At the MACE-MPA-0 (machine-learned potential) level, AgO₂Rb₅Te (space group P4/mmm) shows a heat of formation of -1.0 eV atom⁻¹.
At the MACE-MPA-0 (machine-learned potential) level, MgHf4N5 (space group I4/m) shows a heat of formation of -1.7 eV atom⁻¹.
At the rev-vdW-DF2 level, SnTe₄Ti (space group Cmc2₁) shows a heat of formation of -0.4 eV atom⁻¹.
According to DFT-LDA, As₄Ga₃In₄Sb₃ (space group R3m) (remark: doubtful: it includes the strain energy of another functional's geometry) has a heat of formation of -0.2 eV atom⁻¹.